Simulation summary

Task: estimate the DFT-PBEsol result for HfTi3N4 [P-6m2].
Answer: E<sub>f</sub> -1.8 eV per atom

Task: estimate the DFT-PBEsol result for GaYN<sub>2</sub> [R-3m, no. 166].
Answer: E<sub>f</sub> -0.9 eV per atom

Q: What does DFT-PBE give for Pb2BiVO6 [Pmm2]?
A: The E<sub>f</sub> is -1.4 eV per atom.

Q: What does DFT-PBEsol give for CsSbI<sub>4</sub> [Cmmm, no. 65]?
A: The E<sub>f</sub> is -0.9 eV per atom.